Formula & System & Functional & Remark & Result \\
\hline
gaseous CHF2CF2CH2F & name: 1,1,2,2,3-pentafluoropropane & G0W0@ωB97X-D3(BJ)//ωB97X-D3(BJ) & not checked against measurements & binding energy of occupied level 11 counted down from the HOMO, degenerate levels counted once 20.1 eV; binding energy of occupied level 12 counted down from the HOMO, degenerate levels counted once 20.4 eV; binding energy of occupied level 13 counted down from the HOMO, degenerate levels counted once 22.2 eV; binding energy of occupied level 14 counted down from the HOMO, degenerate levels counted once 24.5 eV; binding energy of occupied level 15 counted down from the HOMO, degenerate levels counted once 26.5 eV; binding energy of occupied level 16 counted down from the HOMO, degenerate levels counted once 38.4 eV \\
gaseous (COF)2 & name: oxalyl fluoride & G0W0@ωB97X-D3(BJ)//ωB97X-D3(BJ) & not checked against measurements & binding energy of occupied level 11 counted down from the HOMO, degenerate levels counted once 20.8 eV; binding energy of occupied level 12 counted down from the HOMO, degenerate levels counted once 22.1 eV; binding energy of occupied level 13 counted down from the HOMO, degenerate levels counted once 24.7 eV; binding energy of occupied level 14 counted down from the HOMO, degenerate levels counted once 34.8 eV; binding energy of occupied level 15 counted down from the HOMO, degenerate levels counted once 40.2 eV \\
gaseous SiF(NMe2) & name: (dimethylamido)fluorosilicon & G0W0@ωB97X-D3(BJ)//ωB97X-D3(BJ) & not checked against measurements & binding energy of occupied level 11 counted down from the HOMO, degenerate levels counted once 21.2 eV; binding energy of occupied level 12 counted down from the HOMO, degenerate levels counted once 23.5 eV; binding energy of occupied level 13 counted down from the HOMO, degenerate levels counted once 28.2 eV; binding energy of occupied level 14 counted down from the HOMO, degenerate levels counted once 36.4 eV \\
gaseous SiEt(OMe) & name: ethyl(methoxo)silicon & G0W0@ωB97X-D3(BJ)//ωB97X-D3(BJ) & not checked against measurements & binding energy of occupied level 11 counted down from the HOMO, degenerate levels counted once 20.3 eV; binding energy of occupied level 12 counted down from the HOMO, degenerate levels counted once 22.6 eV; binding energy of occupied level 13 counted down from the HOMO, degenerate levels counted once 24.0 eV; binding energy of occupied level 14 counted down from the HOMO, degenerate levels counted once 31.2 eV \\
gaseous GeMe3(OMe) & name: methoxytrimethylgermane & G0W0@ωB97X-D3(BJ)//ωB97X-D3(BJ) & not checked against measurements & binding energy of occupied level 11 counted down from the HOMO, degenerate levels counted once 21.7 eV; binding energy of occupied level 12 counted down from the HOMO, degenerate levels counted once 22.2 eV; binding energy of occupied level 13 counted down from the HOMO, degenerate levels counted once 23.1 eV; binding energy of occupied level 14 counted down from the HOMO, degenerate levels counted once 30.1 eV \\